DFT results

r2SCAN run on Nd10Au3As8O10 (101) surface in I4/m, terminated by Au over Nd and, on the other side, terminated by Nd over O, As, O, Nd and Nd finished: mean surface energy = 0.94 J/m², mean tensile surface stress averaged over directions = 0.3 N/m
r2SCAN run on Ti4SiN2 in Cmcm, (001) surface, ending in TiSi over Ti and, on the other side, ending in Ti over N finished: mean surface energy = 2.28 J/m², mean tensile surface stress averaged over directions = 3.3 N/m
r2SCAN run on YSc2InO (001) surface in P4/mmm, terminated by YIn over Sc2O and, on the other side, terminated by Sc2O over YIn finished: mean surface energy = 1.01 J/m², mean tensile surface stress averaged over directions = 2.1 N/m
r2SCAN run on Rh3Te4 in C2/m, (001) surface, ending in half a plane of Rh over Te finished: mean surface energy = 0.73 J/m², mean tensile surface stress averaged over directions = 1.3 N/m
r2SCAN run on La2IrIn8 (100) surface in P4/mmm, terminated by 5 In over La2IrIn3 and, on the other side, terminated by La2IrIn3 over 5 In finished: mean surface energy = 0.90 J/m², mean tensile surface stress averaged over directions = 1.3 N/m
r2SCAN run on Ni2Fe3Sn(PO4)6 (01-12) surface in R3, terminated by half a plane of Ni over 2 O and, on the other side, terminated by half a plane of Ni over 2 O and 4 O finished: mean surface energy = 0.60 J/m², mean tensile surface stress averaged over directions = 0.2 N/m
r2SCAN run on Hf2VFe3 (10-11) surface in R-3m, terminated by Hf over Fe and, on the other side, terminated by VFe2 over Hf finished: mean surface energy = 2.57 J/m², mean tensile surface stress averaged over directions = 1.3 N/m
r2SCAN run on TiRh4Zn2Al (101) surface in P4/mmm, terminated by half a plane of Zn over 2 Rh finished: mean surface energy = 2.52 J/m², mean tensile surface stress averaged over directions = 2.2 N/m
r2SCAN run on Ca4Ru2O9 (10-1) surface in P21/c, terminated by 3 O over CaRu2 and, on the other side, terminated by O over Ca3O finished: mean surface energy = 1.22 J/m², filled surface states above valence top = 0.57 eV, empty surface states below conduction bottom = 0.14 eV, mean tensile surface stress averaged over directions = 0.4 N/m
r2SCAN run on SrLaZn2Si2 (10-11) surface in P-3m1, terminated by La over Zn and, on the other side, terminated by Zn over Si finished: mean surface energy = 1.15 J/m², mean tensile surface stress averaged over directions = 0.5 N/m
r2SCAN run on AuCu3-type YPd3 (100) surface, terminated by YPd over 2 Pd and, on the other side, terminated by 2 Pd over YPd finished: mean surface energy = 1.68 J/m², mean tensile surface stress averaged over directions = 1.5 N/m
r2SCAN run on Y4ScRh5 in P4/mmm, (100) surface, ending in Rh (out of 5 Rh) over Y4Sc and, on the other side, ending in 4 Rh (out of 5 Rh) over Y4Sc finished: mean surface energy = 1.87 J/m², mean tensile surface stress averaged over directions = -0.8 N/m